Calculated properties

ωB97M-V/SMD//B3LYP-D4 gives the aqueous reaction in which ethaneperoxoic acid oxidizes SiHF₂-H at its Si–H bond (stepwise oxidative pathway, 1 M etchant, 3 added explicit waters) (remark: this method missed its lab check) a ΔG(separated reactants → reactant complex) at 25 °C of 26.5 kJ/mol, a free energy of TS1 (Si–O formation with H transfer) relative to the isolated reactants at 25 °C of 28.2 kJ/mol, a Gibbs energy of the addition intermediate at 25 °C measured from the isolated reactants of 27.0 kJ/mol, a Gibbs energy at 25 °C of the second activated complex (formation of H–O, scission of Si–H and O–O, transfer of hydrogen) taking the separated reactants as zero of 79.0 kJ/mol and a product-complex free energy at 25 °C, referenced to the free reactants of -439.9 kJ/mol. DFT-r2SCAN predicts that an O atom (bonded to 3 In; 3.08 Å from the defect) at interstitial H (charge -1; as a hydroxyl; nearest metals Zn at 2.4 Å, Ga at 2.5 Å, In at 2.5 Å, In at 3.0 Å and Ga at 3.2 Å) in amorphous In-Ga-Zn-O (In:Ga:Zn = 2:2:1) (remark: such values missed their lab check; a learned potential made the glass; it may ionize in a larger cell; metals trap two of the electrons, and in HSE06 such forms are almost never as stable as charge +1) has a C_Q (e²qQ/h) of ¹⁷O of 4.49 MHz and an EFG asymmetry parameter η of 0.41. DFT-HSE06 predicts that YPd2Si2 (I4/mmm) (remark: not checked against measurements) has a ballistic conductance per unit area across the (001) plane of 0.816 ×10¹⁵ S/m², a ballistic conductance per unit area across the (100) plane of 0.553 ×10¹⁵ S/m², a ballistic conductance per unit area across the (110) plane of 0.536 ×10¹⁵ S/m², a ballistic conductance per unit area across the (101) plane of 0.617 ×10¹⁵ S/m², a ballistic conductance per unit area across the (111) plane of 0.562 ×10¹⁵ S/m² and an average Sharvin conductance per unit area over all plane orientations of 0.659 ×10¹⁵ S/m². ωB97M-V//PBE0-D3(BJ) in PySCF gives the gas-phase reaction Ni(CH2CHCH2)2 → Ni + CH2CHCH2CH2CHCH2 (remark: this method missed its lab check on main-group barriers; the saddle lies below the separated products; the products need a change of spin) an enthalpy of activation at 298 K for a single step of 133.3 kJ/mol.